| crystal | system | theory | remark | O 1s core-level binding energy (CLBE, from the surface's pre-adsorption vacuum level, aligned to one measured peak) [eV] | O 1s binding energy shift relative to the substrate peak [eV] |
|---|---|---|---|---|---|
| dried amorphous SiO2, with strained, exposed Si and 1.4 free OH per nm² | O atom (in C6H15O3Si; bonded to C and Si; accepting an H bond from O) of reacted Si(OEt)4 (split into C6H15O3Si (on O) and C2H5O (on Si)), coverage 0.69 per nm² | HSE06 ΔSCF on r2SCAN+rVV10 geometries | its lab check passed, but had no case like this; one small patch, and a learned potential made the glass; the surface is metastable, as it has a lower form; other products may be lower | 538.15 | -0.01 |